Calculated properties

## Ba2IrPtGa2 (space group P-6m2)
r²SCAN+rVV10 results
magnetic moment: 0.00 μB/atom

## barium monotelluride (BaTe) (space group Pm-3m)
r²SCAN+rVV10 results
magnetic moment: 0.00 μB/atom

## barium tetrahydroaluminate (BaAl2H8) (space group R-3m)
r2SCAN results
magnetic moment: 0.00 μB/atom

## Al8 Cu4 Sc1 (space group I4/mmm)
r2SCAN results
magnetic moment: 0.00 μB/atom

## K1 N6 Na1 (space group C2/m)
r²SCAN+rVV10 results
magnetic moment: 0.00 μB/atom

## Ga2 Pd1 Tb1 (space group Cmcm)
r2SCAN results
remark: 4f moments left out
magnetic moment: 0.00 μB/atom

## Ac1 Na1 Te2 (space group Fm-3m)
r²SCAN+rVV10 results
magnetic moment: 0.00 μB/atom

## Ac2 La1 O6 Y1 (space group P21/c)
r2SCAN results
magnetic moment: 0.00 μB/atom